Computed values

Calculations on BiSb3SeTe5 [Cm] with PBE+D3(BJ) yield a d_min(Bi–first shell) of 3.066 Å and a maximum distance from Bi to its first-shell neighbors of 3.154 Å.
With DFT-LDA, we obtain for Cr2AlBi [P21] a d_min(Bi–first shell) of 2.581 Å and a maximum distance from Bi to its first-shell neighbors of 3.209 Å.
Calculations on monoclinic BaBiO3 [C2/m] with DFT (r2SCAN) yield a d_min(Bi–first shell) of 2.132 Å and a maximum distance from Bi to its first-shell neighbors of 2.305 Å.
With PBE+D3(BJ), we obtain for ordered BiSbSe1.5Te1.5 [Cm] a d_min(Bi–first shell) of 2.904 Å and a maximum distance from Bi to its first-shell neighbors of 3.197 Å.
Calculations on Bi4AsO4Br [C2/m] with DFT (PBE) yield a d_min(Bi–first shell) of 2.230 Å and a maximum distance from Bi to its first-shell neighbors of 2.445 Å.
With PBE+D3(BJ), we obtain for BiInTa2Se8 [P2] a d_min(Bi–first shell) of 2.837 Å and a maximum distance from Bi to its first-shell neighbors of 2.934 Å.
Calculations on Mg10GeBi [C2] with DFT (PBE) yield a d_min(Bi–first shell) of 3.201 Å and a maximum distance from Bi to its first-shell neighbors of 3.286 Å.
Calculations on Bi [P4/nmm] (external pressure of 1.5 GPa) with DFT (PBE) (remark: doubtful) yield a d_min(Bi–first shell) of 3.249 Å.
Calculations on BiScO3 [R3c] (biaxial ε∥ = -1%, (0001) plane) with DFT (PBEsol) (remark: doubtful) yield a d_min(Bi–first shell) of 2.328 Å.